LaBiZnFeO6 in Pc by r²SCAN+U -> mean Bader basin volume (La) 17.5 Å³, mean Bader basin volume (Bi) 16.7 Å³, mean Bader basin volume (Zn) 11.3 Å³, mean Bader basin volume (Fe) 8.4 Å³, mean Bader basin volume (O) 13.7 Å³